First-principles data

1. GaPt2Mg4Si(11-20) [P-6m2], 4.3 Å film: HSE06 hybrid DFT calculated energy gap 0.0 eV
2. Hf2AsP [R-3m]: DFT (PBEsol) calculated energy gap 0.0 eV
3. Pd3K2Te4(001) [Fmmm], 13.5 Å film: HSE06 hybrid DFT calculated energy gap 1.0 eV
4. ZnAs2F12 [P-1], nanosheet, 1 layer: HSE06+D3 calculated energy gap 7.0 eV
5. RuLi5O4 [C2/m]: HSE03 calculated energy gap 2.4 eV
6. Zr2Co2Al [Immm], (010) surface, 7.8 Å film: DFT (PBEsol) calculated energy gap 0.0 eV
7. CsInVCl6 [P312]: HSE06 hybrid DFT (remark: not the ground state) calculated energy gap 2.7 eV
8. Pd4Sc2LaMg [R-3m]: HSE03 calculated energy gap 0.0 eV
9. InAl3As3Sb [P3m1], (11-20) surface, 6.2 Å film: N12-SX calculated energy gap 1.3 eV
10. MgCd3Zn2S6, (10-10) film, about 12 Å thick ({11-20} on the underlying hexagonal axes), with O for the outermost S: HSEsol calculated energy gap 2.9 eV
11. AlCuCoIr [F-43m]: DFT (PBEsol) calculated energy gap 0.0 eV
12. LaGe [Cmcm]: r2SCAN meta-GGA calculated energy gap 0.0 eV; vs experimental value: LaGe (Pnma): band gap 0 eV (metallic, no gap)
13. Cd5S4Se(100) [I-4], 13.9 Å film: DFT (PBEsol) calculated energy gap 0.8 eV
14. La3Rh2In3 [P-62m], (10-10) surface, 6.6 Å film: HSE06 hybrid DFT calculated energy gap 0.0 eV
15. AlNb4C2P(11-20) [P-6m2], 4.8 Å film: r2SCAN meta-GGA calculated energy gap 0.0 eV
16. Tc2P3(100) [C2/m], 15.3 Å film: r2SCAN+SOC calculated energy gap 0.0 eV
17. Cu4MgCaSi2Se6Te2 [Cm]: r2SCAN meta-GGA calculated energy gap 1.2 eV
18. Ru4WTi5 [P4/mmm]: HSE06 hybrid DFT calculated energy gap 0.0 eV
19. Pd12TiZr3 [P-3m1]: r2SCAN+SOC calculated energy gap 0.0 eV
20. PtMo2Ti3(010) [Cmmm], 13.2 Å film: DFT (PBEsol) calculated energy gap 0.0 eV
21. GdB2 [P6/mmm], (11-20) surface, 8.2 Å film: HSE06 hybrid DFT calculated energy gap 0.0 eV
22. Al8Mo2Nb, thin (100)-oriented layer, about 14 Å thick (on the ordered crystal's own axes): HISS calculated energy gap 0.0 eV
23. AlSc2N3 [P21/m]: HSE06 hybrid DFT calculated energy gap 1.5 eV
24. RhIr2Sc4 [R-3m]: HSE06 hybrid DFT calculated energy gap 0.0 eV